Computed values

With PBEsol+DMFT, we obtain for Mn4CrO8 (C2/m, no. 12) (remark: not the ground state) a largest lasting moment of a d shell in the paramagnet of 4.798 μB and a largest instantaneous moment of a d shell of 4.818 μB.
Calculations on the v_Al (q = 0) defect (next to 8 Al, 2 Nb and 2 Ti) in TiNbAl6 (C2/m, no. 12) (24-atom supercell) with revTPSS yield a density of states within about 0.4 eV of the Fermi level of 0.488 states/eV per atom.
Calculations on MgVRu2 (P4/mmm, no. 123) with PET-MAD-S 1.6 (machine-learned potential) yield a bulk modulus of 170 GPa.
With vdW-DF-C09, we obtain for the (010) surface of TlCdSb (Pnma) (9.9 Å film) a calculated smallest direct gap of 0.609 eV.
Calculations on Hf2Zr2Co2In5 (P2/m, no. 10) with SG4 yield a density of states within about 0.4 eV of the Fermi level of 0.548 states/eV per atom.
Calculations on ordered Hf0.5Zr0.5Zn2 (Immm, no. 71) with r2SCAN+SOC yield a formation energy of -0.31 eV/atom.
Calculations on the Ni_Si (q = 0) defect (site 2 of 2) in ordered Hf0.25Ti0.75NiSi (P-43m, no. 215) (24-atom supercell) with mBJ (remark: doubtful) yield a net spin moment of the cell of 0.427 μB and a largest spin moment on one atom of 0.174 μB.
With SevenNet-l3i5 (machine-learned potential), we obtain for Hf4Ta4Mn7Ru (P-43m, no. 215) a shear modulus (Hill average) of 17.20 GPa, a Young's modulus (Hill average) of 49.95 GPa, a highest zone-centre vibration of the computed cell of 228.9 cm⁻¹, an energy of mixing from HfTaMn2 and HfTaRu2 in the Fm-3m structure of 5.627 meV/atom, a Poisson's ratio (Hill average) of 0.452 and a longitudinal speed of sound in a polycrystal of 3.880 km/s.
With r²SCAN, we obtain for the (010) surface plane of Sr3Al2Sn4 (C2/m, no. 12) (9.1 Å thick) a mean distance to the nearest neighbour of 2.932 Å, a distance between the film's outermost nuclei of 7.339 Å and a shortest distance between two atoms of 2.685 Å.
Calculations on the (110) surface plane of Y2NiZn (P4/mmm, no. 123) (7.2 Å thick) with r²SCAN yield a surface energy of 1.21 J/m2.
Calculations on the S_Te (q = 0) defect (site 3 of 3) in Pb6STe5 (P-1, no. 2) (pure-element reservoirs, 24-atom supercell) with HSE (remark: doubtful: it includes the strain energy of another functional's geometry) yield a formation energy of 0.05 eV.
With HSE, we obtain for the (110) surface plane of MgHN (Ama2, no. 40) (3.5 Å thick) a distance between the film's outermost nuclei of 3.800 Å and a shortest distance between two atoms of 1.023 Å.
Calculations on Ta2WMoP4 (P-6m2) with HISS yield a calculated band gap of 0.00 eV.
Calculations on a (001)-oriented slab of TaSn (slab thickness of about 11 Å) with HSE yield a work function of 4.05 eV.
Calculations on Te substituting for Cu in CuBS2 (I-42d) (1 in 8) with LDA yield a calculated gap between filled and empty levels of 0.000 eV.
With GGA-PBEsol, we obtain for ordered Na0.5Li0.5CaInF6 (P3, no. 143) a mean electron effective mass of 0.57 m_e.
With HSE, we obtain for stannite Ag2CdGeSe4 a calculated widest gap near the Fermi level of 0.986 eV and a calculated gap between filled and empty levels of 0.986 eV.
Calculations on the v_Hf (q = 0) defect (6-fold site) in Hf10PtSb5 (C2, no. 5) (32-atom supercell) with GGA-PBEsol yield a density of states within about 0.4 eV of the Fermi level of 0.732 states/eV per atom.
With MACE-MPA-0 (machine-learned potential), we obtain for BaSn2O3 (C2/c) a formation energy of -1.94 eV/atom.
With MS-PBEl, we obtain for Ba4Cu3 (C2/m, no. 12) a density of states within about 0.4 eV of the Fermi level of 0.840 states/eV per atom.
With r²SCAN, we obtain for the v_Rh (q = 0) defect in RuRh3 (Pm-3m, no. 221) (32-site supercell, μ_Rh at the Rh-rich limit) a formation energy of 2.21 eV.
Calculations on ordered Hg0.25Zn0.5Cd0.25S (Pm, no. 6) with r²SCAN yield a transverse speed of sound in a polycrystal of 2.088 km/s and an elastic Debye temperature of 247.5 K.
Calculations on a neutral Sc vacancy (next to 3 C) in Sc4Ga2CN (P-3m1) (32-atom cell) with GGA-PBEsol yield a density of states within about 0.4 eV of the Fermi level of 0.627 states/eV per atom.
Calculations on the v_C (q = 0) defect in Ta5CN4 (P-6m2, no. 187) (40-atom supercell) with r²SCAN yield a density of states within about 0.4 eV of the Fermi level of 0.233 states/eV per atom.
Calculations on the Hg_Au defect in PdAuAgCu (P4mm, no. 99) (1 of 8 replaced) with PET-OMat-S (machine-learned potential) yield a substitution energy of 0.38 eV.
With HSE, we obtain for the v_Sn (q = 0) defect (site 1 of 2) in ordered Sn0.25Si0.75 (P1, no. 1) (32-site supercell, μ_Sn at the Sn-rich limit) (remark: doubtful: it includes the strain energy of another functional's geometry) a formation energy of 3.80 eV.
Calculations on InAu2Sb (P4/mmm) with HISS yield a density of states within about 0.2 eV of the Fermi level of 0.331 states/eV per atom and a mean Fermi velocity of 12.39 10⁵ m/s.
With HSE, we obtain for the (001) surface plane of NaCl-type YSb (12.2 Å thick) a work function of 3.99 eV.
With MS0, we obtain for the Ag_Al (q = 0) defect (site 1 of 3) in YAg7Al5 (C2, no. 5) (26-atom supercell) a density of states within about 0.4 eV of the Fermi level of 0.310 states/eV per atom.
Calculations on the (100) surface plane of Pd4Au4Ag (I4/mmm, no. 139) (16.9 Å thick) with rev-vdW-DF2 (remark: doubtful: it includes the strain energy of another functional's geometry) yield a surface energy of 1.66 J/m2.
With GGA-PBEsol, we obtain for Ba6Hf3ZrO14 (Amm2) an energy of mixing from Ba3Hf2O7 and Ba3Zr2O7 in the I4/mmm structure of 0.097 meV/atom.
With HSE12s, we obtain for the (100) surface plane of Zr2Zn3 (Fdd2, no. 43) (9.3 Å thick) a density of states within about 0.2 eV of the Fermi level of 0.978 states/eV per atom.